Simulation summary

Calculations on a substitutional rhodium impurity at the carbon site in V2AlC (space group P63/mmc, no. 194) with r2SCAN yield a Rh site moment, m(Rh) of 0 μ_B, a relaxation volume ΔV_rel of 19.4 Å3, a minimum Rh-V distance of 2.19 Å and a minimum Rh-Al distance of 2.68 Å.